Within RPBE//r2SCAN+rVV10, a neutral Al atom on Si's site in clean strained Si(001)-(2×1), ε∥ = −1.5% (2.29 nm² simulation cell) (remark: r2SCAN+rVV10 missed its lab check; includes a rearrangement of the surface; may include the trapping of the dopant's carrier) is found to have an E(layer 2) − E(layer 9) of -0.52 eV, a segregation energy from layer 9 to layer 3 (beneath a dimer row), negative if favorable of -0.62 eV and an E_seg(9→4), site below a dimer row, negative = favourable of -0.16 eV.